formula & case & functional & remark & result \\
\hline
aqueous cleavage of the Si-Si bond of Si(OH)-Si across the dimer of a nine-atom cage cut from Si(100) and capped with H (a cluster model of silicon) by water & direct mechanism in pure water, no adduct, 3 extra explicit H2O & LC-ωPBE-D3(BJ)/SMD//B3LYP-D4 & this method missed its lab check; the change with temperature is unreliable; a lower path may exist & log10 of the Eyring rate per bond in s⁻¹ (80 °C, in pure water) -1.2; log10 of the Eyring rate per bond in s⁻¹ (160 °C, in pure water) -0.2 \\
aqueous cleavage of the Si-O bond of Si(OH)-O at a corner of the prism Si6O9, on the edge between its two triangles, whose other corners bear H (a cluster model of SiO2) by HF2⁻ & microsolvated by 3 extra waters, 1 mol/L etchant, associative route & PBE0-D3(BJ)/SMD//B3LYP-D4 & this method missed its lab check; the change with temperature is unreliable & log10 of the Eyring rate per bond in s⁻¹ (80 °C, 1 mol/L of etchant) 1.5 \\